Simulation summary

Calculations on a (101) slab of CsPbCl2Br in P4/mbm (9.4 Å thick film) with MACE-MPA-0 (machine-learned potential) yield a surface energy of 0.16 J/m².
Calculations on a neutral Zn vacancy (site 3 of 3) in Be2HgZn3Te6 in Cm (36-atom cell, from the pure elements) with DFT-HSE06 (remark: doubtful: it includes the strain energy of another functional's geometry) yield a formation energy of 2.99 eV.
With PET-MAD-S 1.6+D3(BJ) (machine-learned potential), we obtain for ReSTe in P-1 a bulk modulus of 48 GPa.
With DFT-r2SCAN, we obtain for the (111) surface of Rb2PdF6 in Fm-3m (4.9 Å film) a surface energy of 0.13 J/m².
Calculations on P substituting for O (site 1 of 2) in WV2O6 in P42/mnm (1 in 24) with DFT-r2SCAN yield a substitution energy of 7.14 eV.
With optB86b-vdW, we obtain for a (311) slab of Mg3Ga in Pm-3m (11.7 Å thick film) a density of states within about 0.2 eV of the Fermi level of 0.423 states/eV per atom.
With DFT-r2SCAN, we obtain for a (110) slab of lithium chloride in P4_2/mnm (11.6 Å thick film) an electron affinity of 1.46 eV.
With PET-MAD-S 1.6 (machine-learned potential), we obtain for Y3PtPd2Sn3 in P-62m a lowest optical phonon at the zone centre (negative if imaginary) of 84.57 cm⁻¹.
Calculations on a neutral Hf-on-Fe antisite in Hf2Mn3Fe in R-3m (24-atom cell, from the pure elements) with DFT-PBEsol yield a formation energy of 1.63 eV.
With DFT (LDA), we obtain for a (100) slab of Mn2Ga5 in P4/mbm (13.0 Å thick film) (remark: doubtful: it includes the strain energy of another functional's geometry) a surface energy of 1.59 J/m².
With DFT-r2SCAN, we obtain for a (100) slab of Cu2NiO3 in Pmmn (5.9 Å thick film) (remark: not the ground state) a mean distance to the nearest neighbour of 1.886 Å, a distance between the film's outermost nuclei of 4.032 Å and a shortest distance between two atoms of 1.852 Å.
With DFT-PBEsol, we obtain for a neutral Ge vacancy (V_Ge) in calcium metagermanate in R-3 (supercell of 40 atoms) (remark: doubtful: two programs disagree under PBEsol) a net spin moment of the cell of 2 μB.
Calculations on Cu incorporated on the Pd sublattice (Cu_Pd) in Sc2Pd2Ge in C2/c (1/12 substitution) with SevenNet-0 (machine-learned potential) yield a substitution energy of 0.98 eV.
With GAM, we obtain for LaIrAs2 in R-3m (remark: doubtful: it includes the strain energy of another functional's geometry) a formation energy of -0.49 eV per atom.
Calculations on a (100) slab of Sn2Ge3C in Imm2 (7.8 Å thick film) with DFT-PBEsol yield an electron affinity of 4.24 eV.
With r2SCAN+SOC, we obtain for neutral Al on the Cu site (Al_Cu) in Ru2PtCuAl2 in Cmmm (24-site supercell, all Δμ = 0 relative to the elemental phases) (remark: doubtful: it includes the strain energy of another functional's geometry) a formation energy of -2.59 eV.
With DFT-HSE06, we obtain for neutral Sn on the Pt site (Sn_Pt) (site 1 of 2) in a sheet of SnPt3S8 (supercell of 36 atoms) an electron affinity of 4.41 eV.
With DFT-r2SCAN, we obtain for Si incorporated on the In sublattice (Si_In) in Sc3InN4 in I4/mmm (1/4 substitution) a lattice constant a of 4.507 Å, a lattice constant c of 9.074 Å, a mean distance from the doped site to its 6 nearest neighbours of 2.104 Å and a change in volume per atom of -2.308 %.
With DFT-r2SCAN, we obtain for a (110) slab of Pt8Ge in I4/mmm (11.7 Å thick film) a work function of 5.54 eV.
With MACE-MPA-0 (machine-learned potential), we obtain for a (110) slab of RhCo in I4_1/amd (5.1 Å thick film) a surface energy of 2.30 J/m².
Calculations on a neutral Ti vacancy (site 3 of 3) in LiTi3O6 in R3 (40-atom cell, from the pure elements) with DFT-r2SCAN yield a formation energy of 3.37 eV.
Calculations on Si incorporated on the Al sublattice (Si_Al) in ZrCu4Al in F-43m (1/4 substitution) with HSE12s yield a density of states within about 0.4 eV of the Fermi level of 0.502 states/eV per atom.
Calculations on Bi substituting for Ca (site 1 of 3) in breyite (CaSiO3) in P-1 (1 in 6) with r2SCAN+D3(BJ)-ATM yield a net spin moment of the cell of 1 μB and a largest spin moment on one atom of 0.243 μB.
With HISS+SOC, we obtain for a (010) slab of Pb4S3Se in P2_1/m (6.3 Å thick film) a theoretical smallest direct gap of 1.521 eV.